Calculated properties

Formula & Symmetry & System & Method & Density [g/cm3] & Average nearest-neighbour interatomic distance [Å] & Shortest center-to-vertex distance in the Co coordination polyhedron [Å] & Maximum distance from Co to its first-shell neighbors [Å] & Strain along the (001) plane normal [%] & measured \\
\hline
CoFe2O4 & Fd-3m & +1.5% biaxial strain in the (001) plane & DFT-PBEsol & 6.004 & 1.901 & 1.895 & 1.895 & -2.203 & unstrained CoFe2O4 (spinel, Fd-3m): density 5.27 g/cm³ (X-ray density) \\